Computed values

Calculations on ZnTe [F-43m] (start: r²SCAN) with derived from G0W0@r²SCAN yield a calculated mismatch between the G0W0 gap and 2.3 eV of 0.35 eV. With derived from G0W0@r²SCAN, we obtain for Na4SrP2 [R-3m] (start: r²SCAN) a calculated mismatch between the G0W0 gap and 2.3 eV of 0.34 eV. Calculations on Rb4Au3Br [Im-3m] (start: r²SCAN) with derived from G0W0@r²SCAN yield a calculated mismatch between the G0W0 gap and 2.3 eV of 0.46 eV. Calculations on InS [R3m] (start: r²SCAN) with derived from G0W0@r²SCAN yield a calculated mismatch between the G0W0 gap and 2.3 eV of 0.47 eV. With derived from G0W0@r²SCAN, we obtain for ordered In0.5Ga0.5S [P21/m] (start: r²SCAN) a calculated mismatch between the G0W0 gap and 2.3 eV of 0.24 eV. Calculations on ordered In0.25Ga0.75Se0.5S0.5 [P3m1] (start: r²SCAN) with derived from G0W0@r²SCAN yield a calculated mismatch between the G0W0 gap and 2.3 eV of 0.21 eV. With derived from G0W0@r²SCAN, we obtain for ordered NaMg0.5Zn0.5P [Ibam] (start: r²SCAN) a calculated mismatch between the G0W0 gap and 2.3 eV of 0.24 eV. With derived from G0W0@r²SCAN, we obtain for In2TeSe2 [I41md] (start: r²SCAN) a calculated mismatch between the G0W0 gap and 2.3 eV of 0.37 eV.